formula	space group	system	theory	DOS within ~0.2 eV of EF [states/eV per atom]
AsGaMo	P4/nmm	at the lattice parameters of TaGaAs	GGA-PBEsol	0.220